Simulation summary

Compound; Space group; System; Theory; Remark; Result
α-cristobalite SiO2(101) with 2.4 OSiMe3 and 2.4 OH per nm²; -; F atom (bonded to Si of the surface) of reacted XeF2 (split into Xe (with no bond to the surface), F (on Si) and CH3F (with CH3 from the slab, with no bond to the surface)), coverage 0.61 per nm²; PBEsol ΔSCF on r²SCAN+rVV10 geometries; "not checked against measurements; one of several forms of this termination; other products may be lower"; F 1s core-level shift with respect to Xe-bound F in gaseous XeF2 -0.30 eV
wurtzite GaN; P63mc; Au on Ga's site, in its lowest form at each charge; DFT-HSE06; not checked against measurements; "thermodynamic transition level ε(+1/0) relative to the valence band maximum at a hydrostatic volumetric strain of -1.5% 0.870 eV; thermodynamic transition level ε(+1/0) relative to the valence band maximum at a hydrostatic volumetric strain of +1.5% 0.876 eV; Fermi level above E_V at which the stable charge state changes between +1 and 0, with +2% biaxial strain in the (001) plane 0.724 eV; ε(+1/0) − E_VBM for the lowest-energy orientation under [100] uniaxial stress at -1% strain 0.801 eV; ε(+1/0) − E_VBM for the lowest-energy orientation under [100] uniaxial stress at +1% strain 0.783 eV"
InGaZnO4; P2/m; vacancy of Ga, Ga and Zn ordered in rows, charge -2, spin 1/2, about Cs symmetry, nucleus: Ga with 5 O at 1.81 to 2.15 Å, 2.15 Å from the atom with the most spin; r²SCAN on HSE06 geometries; "this charge is never the stable one; a lower, rearranged state exists; the state is in doubt"; "e²qQ/h for ⁶⁹Ga -18.7 MHz; Voronoi spin population of the atom -0.007 electrons"
rutile TiO2 supercell (8 formula units) containing 1 oxygen vacancy and 2 La substituting for Ti; -; (110) film, -2% biaxial misfit strain, most stable of the configurations tested, P1 phase, ideal rutile frame with a ≤ b, mechanically clamped single domain at 0 K; r²SCAN+rVV10 with PBEsol's Born charges and ε∞; "this method missed its lab check; the rutile cell is probably only metastable; the rutile cell is partly reconstructed; for one orientation of the dopants; undoped rutile TiO2 comes out much too soft"; "mean static relative permittivity 23.1; static dielectric constant ε_s normal to the film plane 13.6; total (electronic + ionic) dielectric constant along a 20.2; static relative permittivity along the b axis 20.6; c-axis static κ 28.7"
bilayer of H-WSTe (Te-W-S from the bottom) on MoSe2 in AbA AbA stacking; -; stacking sequence read from the bottom up, capital letters denote anions, lattice-matched by strain; optB86b-vdW; not checked against measurements; electrostatic potential of the top vacuum region relative to the bottom one -1298.1 mV
SiI2OC(CH3)(CHC(CH3)(O)) adsorbed on Si-terminated NiSi2(111); -; -; rev-vdW-DF2; -; "shortest O-Si distance (adsorbate O, surface Si) 1.69 Å; shortest C-Si distance (adsorbate C, surface Si) 2.00 Å; shortest adsorbate-surface Si-Si bond length 2.36 Å; longest carbon-carbon bond length in the adsorbate 1.53 Å; d_max(C-O) within the adsorbate 1.46 Å; d(O–Si) in the adsorbate 1.65 Å"
HfCl4 adsorbed on the bare (111) surface of Si in a (2×2) adatom plus rest-atom reconstruction; -; intact molecule, surface coverage 0.65 nm^-2; r²SCAN+rVV10; "partly dissociated, with a bond stretched by over 18%; at best metastable, as a reacted form is lower in r2SCAN+rVV10"; "Bader charge on the adsorbate (net, positive for electron loss) -0.43 e; E_vac(after adsorption) − E_vac(before adsorption) 0.21 eV"
cod/Rh(211); -; 1.07 nm² cell, cod: 1,5-cyclooctadiene; rev-vdW-DF2; a forced packing, past saturation; "work function for an areal density of 3.7 adsorbates per nm² 3.93 eV; average net Bader charge on each adsorbate at 3.7 nm^-2 -0.22 e"
Ru(C2H5)Cp adsorbed on Ru(10-11); -; -; RPBE//rev-vdW-DF2; the same calculation in rev-vdW-DF2 missed its lab check; formation energy, ΔE_form, using solid Ru, CH4 gas and H2 gas as references 7.97 eV
reaction I2* → 2 I* on Al-terminated γ-TiAl(110); -; -; r²SCAN+rVV10//rev-vdW-DF2; "not checked against measurements; the slab's lower magnetic state isn't used"; ΔE of reaction with adsorbates at infinite separation -1.79 eV
an isolated pair of neutral F and Na atoms; -; lowest electronic state found, relative to the separate atoms; scalar-relativistic LDA; not checked against measurements; "interatomic potential at 0.1 Å 7560.0 eV; interatomic potential at 0.125 Å 5300.8 eV; interatomic potential at 0.15 Å 3908.8 eV; interatomic potential at 0.2 Å 2359.9 eV; interatomic potential at 0.25 Å 1542.4 eV; interatomic potential at 0.3 Å 1040.9 eV"
the reaction CH3NHCH2* → CH3NHCH* + H* on Ni(111); -; -; RPBE//rev-vdW-DF2; -; activation energy from the adsorbed reactant 0.62 eV
amorphous Ga-Zn oxide (Ga:Zn = 1:1); -; "O atom (bonded to 1 Ga and 3 Zn; 3.03 Å from the defect) at an O vacancy holding two H (charge 0; as two H on metals; the missing O was bonded to 2 Ga and 2 Zn; nearest metals Ga at 1.9 Å, Zn at 2.3 Å, Zn at 2.7 Å, Zn at 3.0 Å and Ga at 3.0 Å)"; LAK on r²SCAN geometries; "such values missed their lab check; a learned potential made the glass"; ¹⁷O quadrupole coupling C_Q (eQV_zz/h) 1.87 MHz
Si-Si oxidation in the SiH(SiH3)2-SiH3 silicon cluster model by H2SO5(aq); -; 3 more explicit waters, c(etchant) = 1 mol/L, etchant preassembled, oxidation in one step; ωB97M-V/C-PCM//B3LYP-D4; "this method missed its lab check; probably too high, as this functional overestimates saddles with a long O-O bond"; Gibbs energy of the transition state relative to the separated reactants (2 Si-O bonds form, Si-Si breaks, O-O breaks and 2 H transfers, 25 °C) 143.9 kJ/mol
gaseous TeMe(CF3)⁻; -; doublet, anion of: methyl(trifluoromethyl)tellurium; ωB97X-D3(BJ); -; "min. Te-C distance (centre to ligand) 2.148 Å; maximum Te–C distance (central atom to ligand) 2.647 Å; carbon–tellurium–carbon angle 78 degrees"
bare W(110) vs. amorphous Si3N4 (4.3 nm⁻² NH2, 4.3 nm⁻² NH); -; "initial uptake of HfCl4 after the inhibitor diethyl disulfide (100 Pa; a layer with a one-molecule gap in each cell wherever it stays), precursor gas at 10 Pa"; transition-state theory on optB88-vdW//r²SCAN+rVV10 (no better than guessing on published processes); "r2SCAN+rVV10 missed its lab check on sticking probabilities; first steps on ideal surfaces, not a film's selectivity; one patch of a glass that a learned potential made; the slab has a lower form; this approach missed its lab check on selectivity; uptake on Si3N4 may be too high; uptake on W(110) is rough"; "log10 of the uptake rate ratio of W(110) to Si3N4 at 150 °C 0.0; log10 of the uptake rate ratio of W(110) to Si3N4 at 250 °C -0.1; log10 of the uptake rate ratio of W(110) to Si3N4 at 350 °C -0.7"